{"formula": "ZnPb2SnO5", "sg": "P3m1, No. 156", "case": "-1.6% biaxial strain in the (0001) plane", "xc": "rev-vdW-DF2", "out-of-plane strain ε_⊥ for the (0001) orientation [%]": 1.786}